Computed values

Al(C2H5)3 adsorbed on Al/Ni-terminated NiAl(110) precovered with 1.8 (Cp) per nm², 1.64 nm² cell by rev-vdW-DF2 → shortest interfacial Al–Ni bond, adsorbate Al to surface Ni 2.54 angstrom, shortest Al_ads–Al_surf distance 2.71 angstrom, shortest interfacial C–Al bond, adsorbate C to surface Al 2.24 angstrom, length of the longest Al-C bond within the adsorbed species 2.27 angstrom, longest C-C bond length in the adsorbate 1.54 angstrom
hydrogen interstitial (H_i) in a-In-Ga-Zn-O with In:Ga:Zn = 1:3:6, 32 sampled electron trap sites, EF at the CBM by DD-PBE0 (remark: a learned potential made the glass) → percentage of sites favoring the +1 charge state energetically 56 %, percentage of sites favoring the -1 charge state energetically 44 %
Li2Ta3N5 [C2/m], r²SCAN geometry, b < c < a setting by r2SCAN+SOC + Boltzmann transport with a constant relaxation time (remark: the same calculation in r2SCAN missed its lab check on Hall coefficients for a constant mean free path; so anisotropic that a polycrystal's value can lie far from the mean) → orientation-averaged normal Hall coefficient at 295 K (low field, negative for n-type conduction) -3.84 ×10⁻¹⁰ m³/C
perovskite (SrHfO3)_8 containing 1 Hf-site Ga and 1 O-site F, zero-stress geometry in P1, lowest-energy atomic arrangement found, axes chosen so that apc ≤ bpc ≤ cpc by LDA (remark: the same calculation in r2SCAN+rVV10 missed its lab check) → soft TO mode frequency for E ∥ a 200 cm-1, frequency of the soft mode polarized along b 203 cm-1, frequency of the c-polarised soft phonon 189 cm-1, soft-mode fraction of the ionic dielectric constant along a 0.11, soft-mode fraction of the ionic dielectric constant along b 0.10, relative contribution of the soft mode to the lattice dielectric constant along c 0.16